MgCd2Zn2Se5 (Imm2) / DFT (PBEsol) (remark: doubtful) / relative permittivity ε_r (electronic contribution, averaged over directions): 6.976 / n_∞ (orientational average): 2.641
Ta3Co2Cu (P-3m1) / EAM (force field) / C44: 36.02 GPa / isotropic Poisson ratio (VRH): 0.364 / isotropic aggregate V_P: 4.326 km s⁻¹ / transverse acoustic velocity v_T in polycrystalline form: 2.002 km s⁻¹ / Debye temperature from elastic wave velocities: 277.9 K
Ba2Ag5BiSe3S3 (Cm) / r²SCAN+D3(BJ)-ATM (remark: doubtful: it includes the strain energy of another functional's geometry) / heat of formation: -0.9 eV per atom
Pb7S2Se2Te3 (C2/m) / optB88-vdW / heat of formation: -0.6 eV per atom
In2Ga2NSb3 (P3m1) / MVS / density of states N(E) averaged over approximately E_F ± 0.2 eV: 0.108 states/eV per atom
Sc6Co3In2Ga (Cmmm) / PET-OMat-S (machine-learned potential) / incompressibility: 88 GPa
beta-AuSe (C2/m), +1.5% [001] uniaxial strain, lateral dimensions fixed / r²SCAN+D3(BJ)-ATM+SOC / strain-induced change in total energy: 0.835 meV/atom / uniaxial stress (tension positive): 0.733 GPa
Ti2Nb (Cmcm) / MACE-MPA-0 (machine-learned potential) / lowest optical phonon frequency at Γ (imaginary shown as negative): -45.51 cm⁻¹
InPS3 (Immm) / vdW-DF3-opt2 / heat of formation: -0.4 eV per atom
ZrTiGe (P4/nmm) / r2SCAN meta-GGA / ρλ product along [001]: 37.40 10⁻¹⁶ Ω m² / energy relative to the P-62m phase: 11.73 meV/atom
Co4Ti3Al (Im-3m), same cell size and shape as Co4Ti3Fe / DFT (PBEsol) / net magnetization: 0.2 μB/atom
Cd5STe4 (R3m), -1.6% uniaxial strain along [1-100] / r2SCAN meta-GGA / lowest optical phonon frequency at Γ (imaginary shown as negative): 20.71 cm⁻¹
AlB2-type TiB2 / PBEsol+DMFT / largest screened d-shell local moment in the paramagnetic phase: 0.000 μB / highest instantaneous on-site magnetic moment of the d electrons: 1.552 μB / m*/m_band: 1.083
In3GaAlAs5 (Cm) / DFT (PBEsol) (remark: without LO-TO splitting) / highest Γ-point phonon frequency: 339 cm⁻¹
Ca3SnPb2Te6 (C2/m) / DFT (PBEsol) / conduction-band effective mass: 0.12 m_0
InAl3P3As (P3m1) / r²SCANh / volume per atom: 22 Å³/atom
LiH4WNS4 (I-4) / rVV10 / theoretical smallest valence-to-conduction band gap at the same k-point: 1.907 eV
InAlS3 (C2/m) / MACE-MPA-0+D3(BJ) (machine-learned potential) / heat of formation: -0.8 eV per atom
Sr2HfPtO6 (C2/m) / r²SCAN+D3(BJ)-ATM / low-frequency dielectric constant: 18
Ti2Ir2BiSb (P-4m2) / DFT (PBEsol) (remark: without LO-TO splitting) / highest Γ-point phonon frequency: 267 cm⁻¹
rocksalt TiC, +1.5% [001] uniaxial strain, lateral dimensions fixed / GFN1-xTB (tight binding) / strain-induced change in total energy: 3.095 meV/atom / uniaxial stress (tension positive): 6.387 GPa
α-MoTe2, +2% [11-20] uniaxial strain, lateral dimensions fixed / r²SCAN+rVV10 / strain-induced change in total energy: 3.676 meV/atom / uniaxial stress (tension positive): 2.361 GPa
hcp Ni (P63/mmc), strained +1.5% in shear between [1-100] and [11-20] / r2SCAN meta-GGA (remark: without LO-TO splitting) / highest Γ-point phonon frequency: 290 cm⁻¹
Ba2Au4ZnGaIn2 (C222), +1% biaxial strain parallel to (001) / DFT (PBEsol) / density of states N(E) averaged over approximately E_F ± 0.2 eV: 0.544 states/eV per atom / strain-induced change in total energy: 0.519 meV/atom / ⟨σ_∥⟩ (tension positive): 0.358 GPa
InLa2Zn3Al4 (P-4m2) / r²SCAN+SOC / heat of formation: -0.5 eV per atom
CrN (P-6m2), same cell size and shape as MoN / r²SCAN+SOC / net magnetization: 0.8 μB/atom
Sn2GeSi (P3m1) / DFT-LDA / heat of formation: 0.1 eV per atom
Sc2Te3 (P21/m) / revTPSS / reciprocal of the direction-averaged inverse hole effective mass: 0.225 m_0
D019 Ni3Sn, -0.8% biaxial strain parallel to (10-10) / SevenNet-l3i5 (machine-learned potential) / lowest optical phonon frequency at Γ (imaginary shown as negative): 81.44 cm⁻¹
AgAu2Cu9 (P-3m1) / r²SCAN+SOC / heat of formation: 0.0 eV per atom
GdInO3 (R-3c) / MACE-MPA-0 (machine-learned potential) / lowest optical phonon frequency at Γ (imaginary shown as negative): -163.4 cm⁻¹
Cu2CdSnS2Te2 (Fmm2), 2 GPa / r2SCAN meta-GGA (remark: doubtful: the gap is so narrow that the bands may be crossed or inverted) / theoretical band-gap energy: 0.1 eV